First-principles data

gaseous tantalum pentaiodide (TaI5), Ta atom (bonded to 5 I), isolated molecule; r2SCAN+rVV10; shortest Ta–I bond length: 2.65 Å; Ta-I bond length (max): 2.71 Å